| formula | case | functional | remark | result |
|---|---|---|---|---|
| Fe interstitial near the SiO2/Si(001) interface (model 2) | 1.5 Å from interface 1 into the Si, q = +2: bonded to 4 O, q = -2: bonded to 6 Si | HISS | one site in one model; one charge is only metastable; includes a wider rearrangement of the stack; its rebonding leaves an atom further out short of a bond; the defect moves or rebonds away from this site | transition level above valence band of Si (-1/-2) 2.53 eV |
| As_Si substitution at a Si dangling-bond site with two N and one O neighbours, near the Si4O5N2/Si(001) interface | at a depth of 1.9 Å in amorphous Si4O5N2 from interface 1 | TASK | one site in one model; one charge is only metastable; the same calculation in HSE06 missed its lab check | transition level above valence band of Si (0/-1) 1.96 eV |
| interstitial H near the interfaces of the Hf0.5Zr0.5O2/SiO2 stack on Si(001) | 2.3 Å into amorphous Hf0.5Zr0.5O2 from interface 2, the first SiO2/Hf0.5Zr0.5O2 interface, bonded to 1 O at charge +1 and to 2 Hf at charge -1 | HISS | one site in one model; includes a wider rearrangement of the stack; not converged with the cell's size; the same calculation in HSE06 missed its lab check | transition level above valence band of Si (+1/-1) 1.17 eV |
| interstitial B near the interface of HfO2/SiO2 on Si(001) (model 2) | 0.0 Å into the amorphous SiO2 from interface 3, the second interface of SiO2 with HfO2, bonded to 2 O at charge +3, bonded to 2 Hf + 1 O at charge -1 | HSE06 hybrid DFT | one site in one model; one charge is only metastable; includes a wider rearrangement of the stack; the defect moves or rebonds away from this site; not converged with the cell's size; its depth differs with its charge; this method missed its lab check | transition level above valence band of Si (+1/0) 3.39 eV; transition level below conduction band of Si (+1/0) -2.27 eV; transition level above valence band of amorphous HfO2 (+1/0) 6.14 eV; transition level below conduction band of amorphous HfO2 (+1/0) -0.58 eV; transition level above valence band of amorphous SiO2 (+1/0) 6.98 eV; transition level below conduction band of amorphous SiO2 (+1/0) 0.50 eV |
| H_i in the interfacial region of Si3N4 on Si(111) | on the a-Si3N4 side, 0.6 Å from interface 1, bonds: 1 N at charge +1, 1 Si at charge -1 | HSE06 hybrid DFT | one site in one model; one charge is only metastable; the glass itself may hold the carrier; its depth differs with its charge; this method missed its lab check | transition level above valence band of Si (+1/-1) 1.84 eV; transition level below conduction band of Si (+1/-1) -0.72 eV; transition level above valence band of amorphous Si3N4 (+1/-1) 3.34 eV; transition level below conduction band of amorphous Si3N4 (+1/-1) 1.11 eV |
| Si monovacancy near the interface between Si2N2O and Si(001) | 9.0 Å into the Si from interface 2, at a site bonded to 4 Si | HSE06 hybrid DFT | one site in one model; the defect moves or rebonds away from this site; this method missed its lab check | transition level above valence band of Si (-1/-2) 0.93 eV; transition level below conduction band of Si (-1/-2) 0.19 eV; transition level above valence band of amorphous Si2N2O (-1/-2) 2.74 eV; transition level below conduction band of amorphous Si2N2O (-1/-2) 2.27 eV |
| interstitial H near the interface of Al2O3 on Si(001) | 7.9 Å into the Si from interface 2, the lower (001) face of Si against Al2O3, bonded to 2 Si at charge +1, bonded to 1 Si at charge -1 | TASK | one site in one model; a metastable level in HSE06; its depth differs with its charge; the same calculation in HSE06 missed its lab check | transition level above valence band of Si (+1/0) 0.66 eV |
| Co on Si's site near the interface of pseudomorphic Si0.75Ge0.25 on Si(001) | interface 1, 2.1 Å into Si0.75Ge0.25, 4×Si coordination | HSE06 hybrid DFT | one site in one model | transition level above valence band of Si (-1/-2) 0.96 eV; transition level below conduction band of Si (-1/-2) 0.17 eV |
| C on Si's site with added H near the interface of HfO2 on Si(001) | 3.2 Å into the Si from interface 1, the upper (001) face of Si against HfO2 | HSE06 hybrid DFT | one site in one model; the passivant doesn't stay bonded at the defect; its depth differs with its charge; this method missed its lab check | transition level above valence band of Si (+1/-1) 1.10 eV |